First-principles data

Formula	Theory	Result
P4/mbm Mo3B2(100) on F-43m BAs(100), fit 2	r²SCAN+rVV10	shortest distance across 1.78 Å
B2 HoRh (110)/trirutile MgTa$_{2}$O$_{6}$ (101) stack	r²SCAN+rVV10	shortest distance across 2.19 Å; interface dipole -0.0740 eV
tetragonal Ti$_{2}$N (110)/rock-salt MgO (100) stack	r²SCAN+rVV10	shortest distance across 1.98 Å; interface dipole 2.32 eV
Pm-3m Fe4N(110) on F-43m AlSb(110)	r²SCAN+rVV10	shortest distance across 2.49 Å; interface dipole -0.518 eV